First-principles data

According to DFT-LDA, cubic Sr3GeO5 in No. 215 has a computed max. energy gap near EF of 2.244 eV and a computed HOMO-LUMO gap of 2.244 eV.

According to DFT (r2SCAN), a slab cut parallel to the (0001) plane of Fe2Co3 (~8 Å thick ({111} of the parent cubic lattice), outermost Co replaced by Mn) has a density of states within about 0.2 eV of the Fermi energy of 0.584 states/eV per atom, a spin polarization near the Fermi level of -62.45 % and a largest on-site spin moment of 4.205 μB.

According to hybrid DFT (HSE06), rhombohedral CsLaTe2 (11-20) in No. 160 (4.7-Å-thick slab) has an average nearest-neighbor distance of 3.278 Å, a film thickness (nucleus to nucleus) of 2.828 Å and a separation of the closest pair of atoms of 3.075 Å.

At the DFT-LDA level, orthorhombic CsNa2F3 (010) in No. 71 (11.4-Å-thick slab) (remark: doubtful: it includes the strain energy of another functional's geometry) shows a surface energy γ of 0.46 J/m2.

At the DFT (r2SCAN) level, the (100) surface of Pd3Ag4 in Immm (4.2 Å film) shows a vacuum work function of 4.38 eV.

According to WC, the neutral point defect V_Ga (5-fold site) in orthorhombic CaAuZnGa2 in No. 44 (25-atom simulation cell, with respect to the elemental phases) (remark: doubtful: it includes the strain energy of another functional's geometry) has a defect formation enthalpy ΔHf of 1.40 eV.

According to hybrid DFT (HSE06), Ta6C5 in C2/m has a density of states within about 0.4 eV of the Fermi energy of 0.264 states/eV per atom.

According to DFT (PBEsol), the point defect Ir_Pd in orthorhombic Mg2PdO4 in No. 65 (1 of 4 replaced) has a substitution energy of -0.04 eV.

According to hybrid DFT (HSE06), the neutral point defect O_i in tetragonal LaCoGeN in No. 129 (32-atom simulation cell, with respect to the elemental phases) (remark: doubtful: it includes the strain energy of another functional's geometry) has a defect formation enthalpy ΔHf of -1.77 eV.

At the hybrid DFT (HSE06) level, cubic CoNiZnGe in No. 216 shows a density of states within about 0.2 eV of the Fermi energy of 0.206 states/eV per atom, a spin polarization near the Fermi level of 6.93 % and a largest on-site spin moment of 1.647 μB.

At the r2SCAN+rVV10 level, tetragonal CaZn2AlSi (100) in No. 119 (6.0-Å-thick slab) shows a density of states within about 0.2 eV of the Fermi energy of 0.441 states/eV per atom.

According to DFT (r2SCAN), a slab cut parallel to the (001) plane of VCuAl (thickness of about 8 Å, with substitution of the outermost Cu by Mn) has a density of states within about 0.2 eV of the Fermi energy of 0.558 states/eV per atom, a spin polarization near the Fermi level of -10.04 % and a largest on-site spin moment of 4.055 μB.